Computed values

Within r²SCAN+D3(BJ), hcp argon is found to have an E − E_fcc of 0.00 meV/atom.

Within DFT (LDA), Xe in Im-3m is found to have an E − E_fcc of 12.07 meV/atom.